First-principles data

a regular Si-Si bond near the interface of SiO2 on Si(001), 1.6 Å into the Si from interface 2, at a site bonded to 1 O + 3 Si, Fermi level at the VBM of Si
functional: HISS
remark: one site in one model; not checked against measurements
formation energy relative to the as-built neutral site at charge 0: 0.00 eV